DFT results

A (100)-oriented surface of monoclinic Hf₂Ni₂Zn₃ (C2/m) (t_film = 8.2 Å) was studied in r²SCAN, where its mean nearest-neighbour (NN) spacing equals 2.430 Å, its slab thickness between the outermost nuclei equals 6.235 Å and its shortest interatomic distance equals 2.404 Å.
Within GGA-PBEsol, a (100) film of PtB (platinum monoboride) (about 8 Å thick, with palladium in place of the outermost platinum) is found to have a mean nearest-neighbour (NN) spacing of 1.873 Å, a thickness excluding van der Waals radii of 5.612 Å and a shortest interatomic distance between a substituted site and the remainder of the film of 2.071 Å.
A (100)-oriented surface of orthorhombic In₃B₂PAs₄ (Imm2) (t_film = 7.6 Å) was studied in r²SCAN, where its mean nearest-neighbour (NN) spacing equals 2.279 Å, its slab thickness between the outermost nuclei equals 6.989 Å and its shortest interatomic distance equals 1.926 Å.
A (10-10) film of Zr₆AlAs₂ (around 13 Å in thickness, indices relative to the ordered structure's axes, outermost Zr exchanged for Sc) was studied in GGA-PBEsol, where its mean nearest-neighbour (NN) spacing equals 2.728 Å, its thickness excluding van der Waals radii equals 11.05 Å and its shortest interatomic distance between a substituted site and the remainder of the film equals 2.731 Å.
Within r²SCAN, a (110)-oriented surface of tetragonal Sc₅ZrAu₄ (P4/mmm) (t_film = 7.0 Å) is found to have a mean nearest-neighbour (NN) spacing of 2.855 Å, a slab thickness between the outermost nuclei of 4.886 Å and a shortest interatomic distance of 2.787 Å.
Within GGA-PBEsol, a (010) film of Ag2AlF5 (about 14 Å thick (on the ordered crystal's own axes), with Br for the outermost F) is found to have a mean nearest-neighbour (NN) spacing of 2.027 Å, a thickness excluding van der Waals radii of 14.81 Å and a shortest interatomic distance between a substituted site and the remainder of the film of 2.493 Å.
A (101)-oriented surface of tetragonal La₃V₂N₆ (I4/mmm) (t_film = 11.4 Å) was studied in r²SCAN, where its mean nearest-neighbour (NN) spacing equals 2.050 Å, its slab thickness between the outermost nuclei equals 10.96 Å and its shortest interatomic distance equals 1.739 Å.
A (112̄0)-oriented surface of trigonal Cs₂PdTeO₆ (P3̄m1) (t_film = 9.6 Å) was studied in HSE, where its mean nearest-neighbour (NN) spacing equals 2.170 Å, its slab thickness between the outermost nuclei equals 8.885 Å and its shortest interatomic distance equals 1.914 Å.